- In2Ga4PSb5 (Pm), Ge_Sb center (site 2 of 5), 1/10 substitution: DFT (PBE) lattice parameter a 7.591 angstrom, length of lattice vector b 4.354 angstrom, c-axis lattice parameter 10.83 angstrom, mean dopant-site bond length (CN = 4) 2.525 angstrom, volumetric strain based on volume per atom -2.096 %
- InAlSb2 (R3m): DFT (PBE) lattice parameter a 4.545 angstrom, c-axis lattice parameter 22.28 angstrom, ρ 4.815 g/cm3, average nearest-neighbor distance 2.740 angstrom, smallest interatomic separation 2.692 angstrom